{"formula": "Al(CH₃)₂F_ads → Al(CH₃)₂_ads + F_ads on aluminum-terminated Al₃Ti(110)", "xc": "rev-vdW-DF2", "remark": "further bonds break past the saddle", "Al–F distance in the transition state, breaking bond [Å]": 2.95, "modulus of the imaginary harmonic frequency of the transition structure on a rigid slab [cm-1]": 67, "net Bader charge of the adsorbate at the transition state [e]": -1.19, "ΔE_ZPE‡ for the forward reaction [eV]": -0.03}
{"formula": "breaking of the Si-O bond in a cluster model of SiO₂, SiF₃-OSi(OH)₂F, on reaction with HF in the aqueous phase", "case": "1 M etchant, 3 more waters treated explicitly, associative channel", "xc": "ωB97M-V/SMD//B3LYP-D4", "remark": "this method missed its lab check", "ΔEel(separated reactants → reactant complex) [kJ mol⁻¹]": -42.7, "TS1 electronic energy relative to infinitely separated reactants (Si-F bond forming, H transferring) [kJ mol⁻¹]": -40.6, "ΔE_elec of the first intermediate (adduct) vs. separated reactants [kJ mol⁻¹]": -81.0, "electronic energy of the second transition state relative to the separated reactants (Si-O forms and H transfer) [kJ/mol]": -61.3, "relative electronic energy of the second intermediate (adduct, separated reactants set to zero) [kJ mol⁻¹]": -76.3, "relative electronic energy of TS3 (H transfer, separated reactants set to zero) [kJ mol⁻¹]": -70.5}
{"formula": "underdense amorphous InGaZnO₄ of density 4.75 g/cm³", "case": "In atom (neighbours O at 2.06, 2.07, 2.08 and 2.10 Å; nearest metal Zn at 3.01 Å; 3.78 Å from the defect) at an O vacancy holding one H (charge 0; as H on metal; the missing O was bonded to 1 Ga and 3 Zn; nearest metals Ga at 1.6 Å, Zn at 1.8 Å, Zn at 2.2 Å, Zn at 3.7 Å and Zn at 3.8 Å)", "xc": "r2SCAN", "remark": "a learned potential made the glass; this form is never the stable one in HSE06", "s-channel spin population in the atom's projector augmented-wave sphere [electrons]": 0.006, "p component of the local spin magnetization in the PAW sphere [electrons]": 0.003, "d-orbital spin population in the atom's PAW sphere [electrons]": 0.000}
{"formula": "gas-phase formation of BCl₂I and HCl from BCl₃ and HI by protonolysis", "xc": "transition-state theory with Eckart tunneling on r2SCAN-D4//ωB97X-D3(BJ)", "remark": "the same calculation in ωB97M-V missed its lab check on rates", "log₁₀[k∞(100 °C)/(cm³ molec⁻¹ s⁻¹)]": -24.9, "log₁₀[k∞(200 °C)/(cm³ molec⁻¹ s⁻¹)]": -22.3, "log₁₀[k∞(300 °C)/(cm³ molec⁻¹ s⁻¹)]": -20.6, "log₁₀[k∞(400 °C)/(cm³ molec⁻¹ s⁻¹)]": -19.3}
{"formula": "wurtzite CoO(0001) with 5.7 bridging OH per nm² (a model of native cobalt oxide)", "case": "tetrakis(dimethylamido)hafnium adsorbed on a full inhibitor layer of acetylacetone (enol) (bound by Hacac + OH* → C5H7O2* + H2O; 2.8 per nm²), cell footprint 1.40 nm²", "xc": "transition-state theory on r2SCAN+rVV10", "remark": "not checked against measurements; with estimated vibrations", "kB T² d ln k_des/dT for molecular desorption at 250 °C [eV]": 0.65, "base-10 logarithm of the Arrhenius A factor for non-dissociative desorption in s⁻¹ at 250 °C": 19.1, "decadic logarithm of the molecular desorption rate constant in s⁻¹ at 150 °C": 11.4, "decadic logarithm of the molecular desorption rate constant in s⁻¹ at 250 °C": 12.9}
{"formula": "SiCl* + * → Cl* + Si* on Mo(321), with * a surface site", "xc": "r2SCAN+rVV10//rev-vdW-DF2", "remark": "not checked against measurements", "ΔE of reaction with adsorbates at infinite separation [eV]": -1.53}
{"formula": "amorphous In-Zn-O with In:Zn = 2:1", "case": "13 non-hydroxyl O atoms (those within 4 Å of the defect) at interstitial H (charge +1; as a hydroxyl; nearest metals Zn at 2.7 Å, In at 2.7 Å, In at 2.9 Å, Zn at 3.0 Å and In at 3.2 Å)", "xc": "r2SCAN", "remark": "not checked against measurements; a learned potential made the glass; without the cell's charged background, about 0.2 eV higher per unit of positive charge", "site-averaged initial-state O 1s CLBE shift relative to the same sites without the defect [eV]": -0.06}
{"formula": "the gas-phase reaction CH3N(CH3)CH2CHNCH3 → CH3NCHCH2 + N(CH3)2", "xc": "ωB97M-V//PBE0-D3(BJ)", "remark": "not checked against measurements", "ΔH_rxn at 298 K [kJ mol⁻¹]": 278.5}
{"formula": "wurtzite gallium(III) nitride", "case": "hydrogen interstitial (Hᵢ), charge +1, C3v symmetry, local vibrational mode: the highest of 2, mainly a stretch of N-H", "xc": "r2SCAN", "mode kinetic energy fraction on the defect H": 0.94, "fraction of the mode's kinetic energy on one N atom 1.01 Å from the defect H atom": 0.06, "inclination to the c axis of the motion of the hydrogen atom in the defect [deg]": 0}
{"formula": "α-germanium", "case": "substitutional oxygen dopant (OGe), M_tot = 0 μ_B at q = 0, M_tot = 1 μ_B at q = -1", "xc": "r2SCAN", "remark": "it has rearranged away from the named sites; depends on the cell's size; from an extrapolated curve; such barriers missed their lab check, and real ones can be far lower", "classical electron capture barrier at charge 0 from the configuration coordinate diagram [eV]": 0.16, "classical barrier for hole capture at charge state -1 (configuration-coordinate diagram) [eV]": 0.04}
{"formula": "dissociation of XeF₃⁻ into XeF₂⁻ and F in the gas phase", "xc": "ωB97M-V//ωB97X-D3(BJ)", "remark": "not checked against measurements", "dissociation energy at 0 K [eV]": 1.73}
{"formula": "H_i in a-In-Zn-O (In:Zn = 1:1)", "case": "simulation cell of 162 atoms, sample ID 1", "xc": "DD-PBE0", "remark": "a learned potential made the glass; not checked against measurements", "(+1/-1) CTL below the CBM (minimum-energy site for each charge, hydridic H only at -1) [eV]": -0.77, "energy separation EC − ET for the +1/-1 transition between the lowest-energy sites of the two charge states [eV]": -0.10}